Within r2SCAN, Na2SrPb2Te4 (R-3m) is found to have a ΔE_f of -1.01 eV per atom.
Within r2SCAN, K2HgBi (I4/mmm) is found to have a ΔE_f of -0.37 eV per atom.
Within r2SCAN, ordered Hf0.5Ti0.5Be (Fm-3m) is found to have a ΔE_f of -0.12 eV per atom.
Within r²SCAN+rVV10, TlRe3Se4Cl2 (P-1) is found to have a ΔE_f of -0.73 eV per atom.
Within r2SCAN, BaGe2 (P6/mmm) is found to have a ΔE_f of -0.54 eV per atom.
Within r2SCAN, KNi2As (P63/mmc) is found to have a ΔE_f of -0.22 eV per atom.
Within r²SCAN+rVV10, NaLiTe (P4/nmm) is found to have a ΔE_f of -1.16 eV per atom.
Within PBEsol, Th3OsIr2Sn3 (P-62m) is found to have a ΔE_f of -0.77 eV per atom.
Within HSE06, RbAlMo2O8 (P-3m1) is found to have a ΔE_f of -2.29 eV per atom.
PdAl2 (Fm-3m) was studied in PBEsol, where its ΔE_f equals -0.61 eV per atom.
Within vdW-DF-cx, Li2PtH2 (I4/mmm) is found to have a ΔE_f of -0.47 eV per atom.
Within r²SCAN+rVV10, Lu4ReTe2 (I4/mcm) is found to have a ΔE_f of -0.85 eV per atom.